Calculations on a neutral Va_Pd center (next to 12 Pd) in RuPd7 (space group Fm-3m) (32-atom supercell, Ru-rich conditions) with DFT (LDA) (remark: doubtful: it includes the strain energy of another functional's geometry) yield a formation energy of 1.7 eV.

Calculations on a neutral Va_N center (site 1 of 7) in Y2Sc4InN7 (space group Imm2) (relative to the pure elements, supercell of 28 atoms) with DFT (LDA) (remark: doubtful: it includes the strain energy of another functional's geometry) yield a formation energy of 2.7 eV.

Calculations on a neutral Va_Ca center in dolomite-type CaB2SnO6 (relative to the pure elements, supercell of 40 atoms) with DFT-r2SCAN yield a formation energy of 11.9 eV.

Calculations on a neutral Va_Zr center (site 3 of 4) in Zr4VC2N3 (space group Imm2) (relative to the pure elements, supercell of 30 atoms) with DFT-PBEsol yield a formation energy of 4.6 eV.

With DFT-r2SCAN, we obtain for a neutral F vacancy (next to 1 Cu and 1 Ni) in Tl2CuNiF6 (space group P4/mmm) (30-atom cell, from the pure elements) (remark: not the ground state) a formation energy of 3.2 eV.

With DFT-HSE06, we obtain for a neutral Nb interstitial in NbW3S3Se5 (space group Pm) (24-atom cell, from the pure elements) (remark: doubtful: it includes the strain energy of another functional's geometry) a formation energy of 1.0 eV.

With DFT (LDA), we obtain for a neutral Va_Ca center in johachidolite CaAlB3O7 (relative to the pure elements, supercell of 48 atoms) (remark: doubtful: it includes the strain energy of another functional's geometry) a formation energy of 10.9 eV.

Calculations on a neutral Va_In center in ordered In0.125Ga0.375Al0.5As (space group Pm) (relative to the pure elements, supercell of 64 atoms) with DFT-PBEsol (remark: doubtful) yield a formation energy of 2.8 eV.